First-principles data

At the PET-OMAD-S+D3(BJ) (machine-learned potential) level, YAl5N6 (yttrium aluminum nitride) (R32) shows a formation energy of -1.4 eV/atom.

According to LDA, WMoS4 (tungsten molybdenum sulfide) (Pm) (remark: doubtful: it includes the strain energy of another functional's geometry) has a formation energy of -1.1 eV/atom.

According to SevenNet-l3i5 (machine-learned potential), CsB3C5 (Amm2) has a formation energy of 0.1 eV/atom.

At the PET-OMat-S (machine-learned potential) level, Ge3 Ni3 Pd1 Si1 (Pm) shows a formation energy of -0.3 eV/atom.

According to r2SCAN, Ge2 O5 W1 (C2/m) (remark: doubtful: it includes the strain energy of another functional's geometry) has a formation energy of -1.6 eV/atom.

At the LDA level, intermetallic InAgAu2Sn2 (Immm) (remark: doubtful: it includes the strain energy of another functional's geometry) shows a formation energy of -0.1 eV/atom.

At the MACE-MPA-0 (machine-learned potential) level, Bi2GaInS6 (bismuth gallium indium sulfide) (P-6m2) shows a formation energy of -0.4 eV/atom.

At the PBEsol level, SnSi2Ge3 (Cm) (Cm order) shows a formation energy of 0.1 eV/atom.

According to PBEsol, B2 Mo5 Si1 (I4/mcm) has a formation energy of -0.5 eV/atom.

At the r2SCAN level, MoReSe4 (molybdenum rhenium selenide) (P-6m2) (remark: doubtful: it includes the strain energy of another functional's geometry) shows a formation energy of -0.4 eV/atom.

According to r2SCAN, intermetallic CoCuAl2 (Pmc21) (remark: doubtful: it includes the strain energy of another functional's geometry) has a formation energy of -0.3 eV/atom.

According to PBE, GaAlN2 (gallium aluminum nitride) (Pmn21) has a formation energy of -0.9 eV/atom.

At the PBEsol level, Bi1 Ga3 Ge2 S8 (C222) (remark: doubtful: it includes the strain energy of another functional's geometry) shows a formation energy of -0.4 eV/atom.

At the SCAN level, intermetallic NiSn4 (Ccce) (remark: doubtful: it includes the strain energy of another functional's geometry) shows a formation energy of 0.0 eV/atom.

At the PBE+U level, Cd2CoBiO6 (cadmium cobalt bismuth oxide) (Cmc21) shows a formation energy of -1.3 eV/atom.

According to revPBE, Hf1 P2 S6 (Fdd2) has a formation energy of -0.7 eV/atom.

At the PBE level, Zn2SSe (Cm) shows a formation energy of -0.7 eV/atom.

According to PBE+D3(BJ), La2CH (R-3m) (remark: doubtful: it includes the strain energy of another functional's geometry) has a formation energy of -0.3 eV/atom.

According to optB88-vdW, As1 I1 Mo1 (Pnma) (remark: doubtful: it includes the strain energy of another functional's geometry) has a formation energy of 0.0 eV/atom.

At the PBEsol level, Ti2MoMn (P2/m) shows a formation energy of -0.1 eV/atom.

According to PBEsol, intermetallic RuNi (P3m1) has a formation energy of 0.1 eV/atom.

According to r2SCAN, I1 Nb1 Sb1 (R3m) (remark: doubtful: it includes the strain energy of another functional's geometry) has a formation energy of 0.0 eV/atom.

According to PBEsol, As1 Ni1 O3 (R3c) (remark: not the ground state) has a formation energy of -0.9 eV/atom.

According to LDA, Zr2Cd (I4/mmm) (remark: doubtful: it includes the strain energy of another functional's geometry) has a formation energy of -0.2 eV/atom.